First-principles data

r²SCAN+rVV10 gives an inhibitor layer of ethanol (bound by EtOH → C2H5O* + ½ H2) on clean (0001) surface of ruthenium (grafting density 0.6 molecules/nm², 1.57 nm² simulation cell) a work function of 4.68 eV.
ωB97M(2) with measured sublimation enthalpies and rev-vdW-DF2's formation energy of the solid predicts that the reaction WCl5(gas) + 9/4 Si2H6(gas) ⟶ WSi2(solid) + 5/2 SiCl2(gas) + 27/4 H2(gas) (remark: the same calculation in ωB97M-V missed its lab check) has a reaction enthalpy at 298 K of -1.62 eV.
HSE06 on r²SCAN geometries gives an extra Mg atom in amorphous MgAl2O4 (mean over cells' lowest sites) (remark: not checked against measurements; a learned potential made the glass; charge or spin leaves the guest in some cells; a charge between them is left out, as it didn't stay on the guest) a transition level above valence band (+2/0) of 4.37 eV.
LAK on r²SCAN geometries gives an In atom (bonded to 6 O; 2.83 Å from the defect) at interstitial H (charge -1; as a hydroxyl; nearest metals Zn at 2.5 Å, Zn at 2.6 Å, In at 2.6 Å, In at 2.8 Å and Ga at 2.9 Å) in non-crystalline InGaZnO4 (remark: such values missed their lab check, which had only other elements; a learned potential made the glass; metals trap two of the electrons, and in HSE06 such forms are almost never as stable as charge +1; includes a lasting rearrangement of the glass) a quadrupole coupling C_Q of ¹¹⁵In of -175 MHz.
r²SCAN+rVV10 on r²SCAN geometries predicts that one impact of a neutral 25 eV Ar atom on fluorinated (-111)-oriented surface of monoclinic-phase HfO2 with fluorine at 18.3 atoms per square nanometre (incident along the normal, aimed at a point 0.1 Å from the highest atom, which is F, on a line that passes 0.08 Å from F 1.8 Å above the top and 0.69 Å from Hf at the top, slab at 0 K, at the moment of the greatest force on the projectile) (remark: not checked against measurements; one trajectory, not a mean) has a potential energy (relative to the slab at rest and the projectile far away) of 11.96 eV.
PBE0-D3(BJ)/SMD//B3LYP-D4 with no outer waters predicts that the aqueous conversion of [Mg(SO4)(H2O)5] (octahedral, singlet, ligand bound by 1 sulfuryl O) to [Mg(SO4)(H2O)4] (octahedral, singlet, ligand bound by 2 sulfuryl O) (balanced by liquid water; ligand, in any protonation state: sulfate) (remark: not checked against measurements) has a standard Gibbs energy change at 25 °C of 11.3 kJ/mol.
DFT-LDA predicts that rutile TiO2 codoped with 1 Al_Ti and 1 Ta_Ti per 8 f.u. (space group Cm, lowest-energy configuration sampled, fully relaxed at zero pressure, a ≤ b in the parent rutile frame) (remark: the same calculation in PBEsol on the r2SCAN+rVV10 structure missed its lab check) has an optical permittivity along a of 6.57, an optical permittivity along b of 6.57 and an optical permittivity along c of 7.57.
r2SCAN meta-GGA gives an O atom (neighbours Zn at 1.96 Å (which has 4 O), Zn at 1.98 Å (4 O), Zn at 2.13 Å (4 O), In at 2.17 Å (5 O); 2.84 Å from the defect) at an O vacancy (charge 0; the missing O was bonded to 4 Zn; nearest metals Zn at 1.7 Å, Zn at 1.9 Å, Zn at 2.1 Å, Zn at 2.8 Å and Zn at 2.9 Å) in amorphous indium zinc oxide with an atomic In:Zn ratio of 1:5 (remark: such values missed their lab check; a learned potential made the glass; it may ionize in a larger cell; the sign means little, as η is near 1) a quadrupole coupling C_Q of ¹⁷O of -4.25 MHz and a field-gradient asymmetry η of 0.97.
r2SCAN meta-GGA predicts that the F_O-H_i associate in anatase (TiO2) (charge +2, atom: O with 1 H at 0.98 Å and 3 Ti at 2.08 to 2.19 Å, 1.0 Å from the defect) has a Bader charge of O (ground state) of -1.33 e and a change in the Bader charge of O (from the perfect crystal) of -0.17 e.
r2SCAN meta-GGA predicts that the B_Si-H_i associate in hafnon (HfSiO4) (charge 0, C1 symmetry, local vibrational mode: the 3rd highest of 4) (remark: may lie within the host's longitudinal optical band) has a share of the mode's kinetic energy (on the defect's B) of 0.45, a share of the mode's kinetic energy (on an O 1.39 Å from the defect's B, the higher in share of 2 such) of 0.09, a share of the mode's kinetic energy (on an O 1.41 Å from the defect's B) of 0.09, a share of the mode's kinetic energy (on the defect's H) of 0.04, a share of the mode's kinetic energy (on an O 1.39 Å from the defect's B, the lower in share of 2 such) of 0.02 and an angle of the motion from the c axis (for the defect's B) of 78 degrees.
r2SCAN meta-GGA gives a Mg_Zr center in monoclinic ZrO2 (net charge -2 e) (remark: such values missed their lab check, which had only other elements) an initial-state Zr 3d binding-energy shift from the perfect crystal (one atom 3.8 Å from the defect's centre) of -0.52 eV.
ωB97X-D3(BJ) predicts that gaseous AlMe(PH3)⁺ (doublet, cation of: methyl(phosphine)aluminium) has a Al-C distance of 1.938 Å, a Al-P distance of 2.517 Å and a C-Al-P angle of 108 degrees.